Calculated properties

theta-aluminum oxide, H$_{\mathrm{i}}$–Hf$_{\mathrm{Al}}$ center, charge -1, Cs symmetry by HSE06 at r2SCAN's lattice → mean H–Al distance over 2 neighbors of the defect H atom in a 100-site cell with one k-point 1.760 angstrom